## a-Si$_{2}$N$_{2}$O with 1.7 NH$_{2}$, 3.4 OH and 3.4 NH surface sites per nm², band of the bend of OH bonded to Si (mixed with the rock of NH2 bonded to Si; antisymmetric Si-N stretch of NH bonded to two Si; the 3rd highest in wavenumber of 3 such; one mode per cell), 1.2 nm² cell
r2SCAN+rVV10 results
remark: such values missed their lab check in r2SCAN+rVV10; one small patch, and a learned potential made the glass
harmonic frequency ω: 851 cm-1

## amorphous InGaZnO$_{4}$ with 6.9 OH/nm², band of the W-F stretch of F bonded to W (the lower in wavenumber of 2 such; one mode per cell) at the reacting site after the step O-H* + O-WF5* → (O)2WF4* + HF (earlier: WF6 binds at O-H and loses F as HF), 1.2 nm² cell
r2SCAN+rVV10 results
remark: such values missed their lab check in r2SCAN+rVV10; one small patch, and a learned potential made the glass; the product may have lower forms
harmonic frequency ω: 610 cm-1
vibrational wavenumber in the harmonic approximation with hydrogen exchanged for deuterium: 607 cm-1